When In substituting for Al in titanium trialuminide in No. 139 (lowest-energy inequivalent site) is calculated with RPBE on r2SCAN geometries (remark: not checked against measurements), the In impurity formation energy, referenced to bulk In and bulk Al is 0.86 eV.

When interstitial Ni in TaN in P-6m2 is calculated with r²SCAN (remark: not checked against measurements), the Ni defect formation energy (reference: elemental bulk Ni) is 6.62 eV.